DFT results

We ran r2SCAN on O diffusion along the coincidence interface of Rh(111) with β-Si3N4(0001) (matched at 25:3 surface cells, rotated by 30°, Si3N4 strained by 2% and 2%) (remark: this method missed its lab check; an idealized interface) and found that its ΔE$_{sub}$ of O relative to the most stable O state there is 0.00 eV.
We ran PBEsol on Ru segregated at the Σ9 (221)[1-10] symmetric tilt grain boundary in fcc Rh (0.87 nm² per solute atom) (remark: the same calculation in r2SCAN missed its lab check) and found that its E$_{seg}$ at the most favorable segregation site, relative to a substitutional site in bulk Rh (negative if bound) is -0.05 eV.